Computed values

AuGaI4 [P2/c] | G₀W₀@r2SCAN | offset of the lowest direct bandgap above the fundamental bandgap in one-shot GW before excitonic corrections: 0.00 eV
triclinic C16H12N2ClF [P-1] | G₀W₀@r2SCAN | offset of the lowest direct bandgap above the fundamental bandgap in one-shot GW before excitonic corrections: 0.00 eV
monoclinic Mg2GaSbN4 [Pc] | G₀W₀@r2SCAN | offset of the lowest direct bandgap above the fundamental bandgap in one-shot GW before excitonic corrections: 0.00 eV
CsAlO2 [Fd-3m] | G₀W₀@r2SCAN | offset of the lowest direct bandgap above the fundamental bandgap in one-shot GW before excitonic corrections: 0.01 eV
tetragonal GeO2 | G₀W₀@r2SCAN | offset of the lowest direct bandgap above the fundamental bandgap in one-shot GW before excitonic corrections: 0.00 eV
AgMg2GaS4 [I-42m] | G₀W₀@r2SCAN | offset of the lowest direct bandgap above the fundamental bandgap in one-shot GW before excitonic corrections: 0.09 eV
orthorhombic Ba2CdS3 [Pnma] | G₀W₀@r2SCAN | offset of the lowest direct bandgap above the fundamental bandgap in one-shot GW before excitonic corrections: 0.00 eV
orthorhombic HgZn2S3 [Fdd2] | G₀W₀@r2SCAN | offset of the lowest direct bandgap above the fundamental bandgap in one-shot GW before excitonic corrections: 0.00 eV
orthorhombic AgCd2GaS4 [Pmn2_1] | G₀W₀@r2SCAN | offset of the lowest direct bandgap above the fundamental bandgap in one-shot GW before excitonic corrections: 0.00 eV
triclinic BaGa2SiSe6 [P1] | G₀W₀@r2SCAN | offset of the lowest direct bandgap above the fundamental bandgap in one-shot GW before excitonic corrections: 0.01 eV
orthorhombic CaTi2SnO6 [Amm2] | G₀W₀@r2SCAN | offset of the lowest direct bandgap above the fundamental bandgap in one-shot GW before excitonic corrections: 0.00 eV
orthorhombic CsDyCdSe3 [Cmcm] | G₀W₀@r2SCAN (remark: 4f levels left out) | offset of the lowest direct bandgap above the fundamental bandgap in one-shot GW before excitonic corrections: 0.00 eV